At the HSE06@PBE level, a sheet of ordered MoSe₀.₅S₁.₅ (ε = +2.4% along the shortest lattice translation, zero transverse strain) (remark: doubtful) shows an electron affinity of 3.57 eV.
At the HSE level, a sheet of BiSbSTe₂ (in-plane εxx = εyy = +0.5%) shows an electron affinity of 4.43 eV.
At the GGA-PBEsol level, a sheet of ordered Sn₀.₅Ge₀.₅Se₂ (in-plane εxx = εyy = -2.4%) shows an electron affinity of 5.37 eV.
According to r2SCAN+D3(BJ), a sheet of In₂Ga₄Se₃S₃ (uniaxial strain of +6% parallel to the shortest primitive vector) (remark: doubtful) has an electron affinity of 4.26 eV.
At the GGA-PBEsol level, a sheet of GaSe (uniaxial strain of -0.8% parallel to the shortest primitive vector) shows an electron affinity of 3.72 eV.
At the GGA-PBE level, a sheet of ZrS₂ shows an electron affinity of 5.26 eV.
According to PBE+SOC, a sheet of InTe has an electron affinity of 3.71 eV.
At the GGA-PBE level, a sheet of Ge₂NBr (using the Ge₂NI cell parameters) shows an electron affinity of 4.16 eV.
At the DFT-LDA level, a sheet of GaS shows an electron affinity of 4.09 eV.
At the HSE level, a sheet of GeSe shows an electron affinity of 3.25 eV.
At the HSE06@PBE level, a sheet of CaPb₃I₈ (in-plane εxx = εyy = +0.75%) shows an electron affinity of 3.59 eV.
At the HSE level, a sheet of CdF₂ (in-plane εxx = εyy = +2%) shows an electron affinity of 4.34 eV.